| compound | symmetry | method | remark | formation energy [eV per atom] | measured |
|---|---|---|---|---|---|
| Pb2Ge3C | Imm2, No. 44 | hybrid DFT (HSE06) | - | 0.56 | - |
| CdAl2O4 | P-42m | MS2 | doubtful: it includes the strain energy of another functional's geometry | -2.34 | CdAl2O4 (cubic): formation enthalpy -1916.9 kJ/mol (298 K) |
| In2Mg | I4/mcm, No. 140 | SevenNet-l3i5 (machine-learned potential) | - | -0.03 | - |
| V2NAs | P63/mmc | PET-OMAD-S (machine-learned potential) | - | -0.91 | - |
| ordered GeS0.5Te1.5 | Cm, No. 8 | rVV10 | - | -0.03 | - |
| In2AlGaS4 | Cm, No. 8 | DFT (PBEsol) | - | -0.66 | - |
| Li2CaSi | F-43m, No. 216 | DFT (PBEsol) | - | -0.28 | - |
| PbZn3Se4 | R3m, No. 160 | hybrid DFT (HSE06) | - | -0.71 | - |
| ordered In0.875Al0.125 | P-6m2, No. 187 | WC | doubtful: it includes the strain energy of another functional's geometry | 0.06 | - |
| SrAg2Se2 | I4/mmm, No. 139 | DFT-LDA | - | -0.81 | - |
| Ga5AlP4Bi2 | Pmm2, No. 25 | PBEsol+D3(BJ) | doubtful: it includes the strain energy of another functional's geometry | -0.14 | - |
| LaNiAl3 | I-4m2, No. 119 | hybrid DFT (HSE06) | - | -0.49 | - |
| HfSnTiSe6 | Cm, No. 8 | r2SCAN+D3(BJ) | - | -1.05 | - |
| Mg2AuN | R3m, No. 160 | optB88-vdW | doubtful: it includes the strain energy of another functional's geometry | -0.84 | - |
| Ca5Bi2O2 | P4/mmm, No. 123 | MS1 | - | -1.82 | - |
| CaPdH6 | R-3m, No. 166 | revTPSS | - | -0.13 | - |
| Hf4ZnGaN2 | P-6m2, No. 187 | TPSS | - | -1.11 | - |
| EuP2O4I | P4/mmm, No. 123 | MACE-MPA-0 (machine-learned potential) | - | -1.40 | - |
| Na2PbS2 | P-3m1 | DFT (PBEsol) | - | -0.84 | - |
| ZrVCo | Imma, No. 74 | hybrid DFT (HSE06) | doubtful: it relaxed to a cell whose proportions differ from the given one's by over 8% | -0.03 | - |
| ordered Mo0.5W0.5O3 | Pma2, No. 28 | DFT (PBEsol) | - | -2.09 | - |
| Pb2Zn3S2Se3 | R3m | hybrid DFT (HSE06) | doubtful: it includes the strain energy of another functional's geometry | -0.62 | - |
| MgCu2SiS4 | I-42m, No. 121 | PET-OMAD-S (machine-learned potential) | - | -0.75 | - |
| ordered PdTe0.75Se1.25 | P3m1, No. 156 | DFT (r2SCAN) | - | -0.32 | - |